Computed values

Formula; Symmetry; Method; Result
In₄AuCoLa₁₂; P6̄2m, No. 189; PET-OMat-S (machine-learned potential); "elastic modulus C44 16.68 GPa; ν_VRH 0.329; longitudinal sound speed in the polycrystalline material 2.837 km s⁻¹; transverse wave speed cT in a polycrystalline solid 1.434 km s⁻¹; Debye temperature ΘD from the average sound velocity 150.9 K"
Al₆YLu; P4/mmm, No. 123; PET-OMAD-S (machine-learned potential); "elastic modulus C44 61.88 GPa; ν_VRH 0.184; longitudinal sound speed in the polycrystalline material 5.527 km s⁻¹; transverse wave speed cT in a polycrystalline solid 3.441 km s⁻¹; Debye temperature ΘD from the average sound velocity 426.9 K"
SnCo₄Fe₈Ge₃; P4̄3m, No. 215; GGA-PBEsol; "elastic modulus C44 133.5 GPa; maximum site-projected spin moment 2.705 μB; ν_VRH 0.327; longitudinal sound speed in the polycrystalline material 5.978 km s⁻¹; transverse wave speed cT in a polycrystalline solid 3.032 km s⁻¹; Debye temperature ΘD from the average sound velocity 447.3 K"
AgLi8; I4/mmm; PET-OMat-S (machine-learned potential); "elastic modulus C44 12.29 GPa; ν_VRH 0.305; longitudinal sound speed in the polycrystalline material 4.138 km s⁻¹; transverse wave speed cT in a polycrystalline solid 2.193 km s⁻¹; Debye temperature ΘD from the average sound velocity 276.1 K"